With MACE-MPA-0 (machine-learned potential), we obtain for a neutral titanium-site vacancy (VTi) (next to 3 C and 3 N) in Ti<sub>4</sub>C<sub>3</sub>N (space group R-3m) (32-atom supercell, referenced to the pure elements) an E<sub>f</sub> of 6.44 eV.

With GGA-PBE, we obtain for a (11-20)-oriented surface of ordered CdSe<sub>0.5</sub>Te<sub>0.5</sub> (space group P3m1) (4.5 Å thick layer) a valence band maximum below the vacuum level of 5.71 eV.

With LDA, we obtain for a 2D sheet of SnPtS<sub>2</sub>Se<sub>2</sub> (space group P2/m) (N = 2 layers) an electron effective mass of 1.28 mₑ.

Calculations on a (101)-oriented surface of LuBa<sub>2</sub>Cu<sub>3</sub>O<sub>6</sub> (space group P4/mmm) (10.9 Å thick layer) with r2SCAN+D4 yield a density of states within about 0.2 eV of the Fermi energy of 0.320 states/eV per atom.